Calculated properties

With r2SCAN meta-GGA, we obtain for Ti3GeO8 (space group I-42m) a total magnetic moment per atom of 0.00 μ_B/atom.

Calculations on BaPd2Zn2 (space group I4/mmm) with r2SCAN meta-GGA yield a total magnetic moment per atom of 0.00 μ_B/atom.